Calculated properties

1. an O vacancy near the interface of amorphous HfO2 on amorphous Al2O3, 5.5 Å into the amorphous HfO2 from interface 1, at a site bonded to 3 Hf: DFT-HSE06 (remark: one site in one model; shallow levels aren't counted; a lower structure may be missing) lowest-formation-energy charge state with the Fermi level at the valence band edge of amorphous HfO2 2 e, thermodynamically stable charge state for EF at the a-HfO2 CBM 0.00 e